Task: estimate the the study of a molecule's splitting in DFT (r2SCAN, on a path from the gas that only a learned potential relaxed) result for the (010) surface of K5NbO5 (C2/c) (remark: on (010)).
Answer: energy barrier for dissociating gaseous H2 on the surface (r²SCAN) 0 eV

Q: What does DD-r2SCANH with spin-orbit coupling give for HgMoTe2 (P63/mmc)?
A: The bandgap difference (lowest direct − fundamental, DD-r2SCANH) is 0.08 eV.

Q: What does DFT-r2SCAN give for the (111) surface of Ta2OsIr4Pd (P4/mmm)?
A: The work function Φ is 4.7 eV.

Q: What does DFT-r2SCAN give for the (101) surface of RbHf2N3 (I4/mmm)?
A: The ionization potential is 2.9 eV.

Task: estimate the r2SCAN+D3 result for K3O (P63/mcm).
Answer: magnetization M 0.0 μB per atom

Task: estimate the DFT-r2SCAN result for NaBe4P3 (Cmcm).
Answer: incompressibility 83 GPa

Q: What does r2SCAN+rVV10 give for Cu2ReCl6 (Pnn2)?
A: The calculated density is 4.51 g/cm3 and the cohesive energy per atom is 3.48 eV per atom.

Task: estimate the DFT-r2SCAN result for Y2RuRh (Fm-3m).
Answer: incompressibility 119 GPa